First-principles data

amorphous Al₂O₃ surface with F at an areal density of 7.2 atoms/nm², surface Al atom (bonded to 4 O and F, and to O of the adsorbate; 1.7 Å below the adsorbate-free surface's top heavy atom) beside intact adsorbed hexafluoroacetylacetone (enol), 0.90 nm⁻² coverage | HSE06 ΔSCF on r2SCAN+rVV10 geometries (remark: its lab check passed, but had no case like this; one small patch, and a learned potential made the glass; the surface is metastable, as it has a lower form; its calibration, in a metal, may not carry over) | Al 2p3/2 core-level binding energy (CLBE, from the surface's pre-adsorption vacuum level, aligned to one measured peak) 81.92 eV
bare Al(111), surface Al atom (bonded to 6 Al, and to F of the adsorbate; 0.4 Å above the adsorbate-free surface's top heavy atom) beside intact adsorbed WF6, coverage 0.91 per nm² | RPBE ΔSCF on r2SCAN+rVV10 geometries (remark: its lab check passed, but had no case like this; partly dissociated, with a bond stretched by over 18%; at best metastable, as a reacted form is lower) | BE(Al 2p3/2) relative to the Fermi edge with single-line experimental calibration 73.24 eV | binding energy offset of the aluminum 2p3/2 photoemission peak from the substrate's own peak 0.59 eV